According to r²SCAN, an H atom (neighbours Zn at 1.77 Å (which has 4 O), Ga at 2.09 Å (4 O); nearest O at 2.22 and 2.26 Å) with the most spin in its sphere at interstitial H (charge 0; as H on metal; nearest metals Zn at 1.8 Å, Ga at 2.1 Å, Ga at 2.4 Å, Ga at 2.6 Å and Ga at 3.3 Å) in amorphous InGaZnO4 (cooled at 3 K/ps) (remark: a learned potential made the glass; the structure isn't a minimum in HSE06; this form is never the stable one in HSE06) has an isotropic ¹H hyperfine coupling of 971 MHz, a principal ¹H hyperfine value (smallest in size) of 968 MHz, a principal ¹H hyperfine value (middle in size) of 970 MHz and a principal ¹H hyperfine value (largest in size) of 973 MHz.